Simulation summary

When NOF (Pnma) is calculated with hybrid DFT (HSE06), the computed minimum vertical gap between the valence and conduction bands is 4.67 eV.

We ran r2SCAN+U on K8Ba7Cu8O15 (Pm) and found that its computed minimum vertical gap between the valence and conduction bands is 2.32 eV.

We ran HSEsol on ScAlN2 (Pna21) and found that its computed minimum vertical gap between the valence and conduction bands is 3.91 eV, its mass per unit volume is 3.52 g/cm³ and its formation energy with respect to competing phases is 195 meV atom⁻¹.

We ran hybrid DFT (HSE06) on Y2Bi12O14(TeO3)4Te2S (Fmm2) and found that its computed minimum vertical gap between the valence and conduction bands is 2.01 eV.